r2SCAN run on Au3In2Ga [C2/c] finished: average Bader volume of Au = 24.7 Å3, average Bader volume of In = 19.0 Å3, average Bader volume of Ga = 14.1 Å3
r2SCAN run on Tb2MnGa6 [Fm-3m] finished: formation energy = -0.60 eV atom⁻¹
r2SCAN run on CaY2CuAu2In3 [Amm2] finished: energy width ΔE of the hyperbolic window = 0.00 eV, mean imaginary dielectric constant ε₂ due to interband transitions at wavelengths of 800 to 2500 nm = 35
r2SCAN run on CuTaVS4 [Imma] finished: mean Bader charge on copper atoms = 0.61 e, mean Bader charge on tantalum atoms = 2.10 e, mean Bader charge on vanadium atoms = 1.44 e, mean Bader charge on sulfur atoms = -1.04 e
r²SCAN+rVV10 shifted to the HSE06 gap run on CaICl [C2/m] finished: absorption threshold for vertical transitions at α = 1 μm⁻¹ = 5.61 eV, calculated offset of the absorption onset above the band gap = 0.34 eV, absorption threshold for vertical transitions at α = 10 μm⁻¹ = 5.79 eV, direct absorption coefficient at 589 nm = 0.00 per μm, ideal solar conversion efficiency of a 0.5 micron thick PV cell without phonon-assisted absorption = 0.0 %
r2SCAN run on Ti6ZnGa [P4/mmm] finished: Ti–Ga nearest-neighbor distance = 2.83 Å, d_NN(Ti–Ti) = 2.83 Å, Ti–Zn nearest-neighbor distance = 2.84 Å
r2SCAN run on Ti6CoCu [I4/mmm] finished: calculated band gap = 0.00 eV
r2SCAN run on PbCuVO4(OH) [Pnma] finished: calculated E_g (direct) = 1.58 eV, calculated electronic band gap E_g with SOC included = 1.47 eV
r2SCAN run on Rb2GeF4 [Cmcm] finished: Ge–F nearest-neighbor distance = 1.86 Å, Rb–F nearest-neighbor distance = 2.81 Å
r²SCAN+rVV10 run on Sn2SeBrCl [P2/c] finished: electron effective mass m_e* at 3° to [101] = 0.24 m0, effective mass of electrons along the crystallographic b axis = 0.37 m0, electron effective mass m_e* at 3° to [10−1] = 0.54 m0
r²SCAN+U run on Ba4Sm2Cu2O9 [P-4n2] finished: average Bader volume of Ba = 23.8 Å3, average Bader volume of Sm = 15.1 Å3, average Bader volume of Cu = 10.2 Å3, average Bader volume of O = 14.2 Å3
r2SCAN run on Ba2Ag4Au3In [P-4m2] finished: colour parameter L* = 82, redness (a*) = 2, CIELAB b* (+ yellow, − blue) = 10, CIELAB chroma C* = 10
r²SCAN+U run on Mn3TiSb2(PO4)6 [P1] finished: effective density of states for holes at T = 300 K = 2.5e+20 per cm³, separation of the two highest valence bands in the VBM spin channel = 0.48 eV, energy distance to the opposite-spin VBM = 0.05 eV
r²SCAN shifted to the HSE06 gap run on CaMgSi2P4 [I-4] finished: refractive index perpendicular to the c axis at 589 nm = 3.29, c-axis refractive index at 589 nm = 3.20
r2SCAN run on SrMgPdSn2 [I-4m2] finished: average Bader volume of Sr = 20.5 Å3, average Bader volume of Mg = 7.0 Å3, average Bader volume of Pd = 27.3 Å3, average Bader volume of Sn = 35.2 Å3
r2SCAN run on Pd6Al [R-3m] finished: formation energy = -0.32 eV atom⁻¹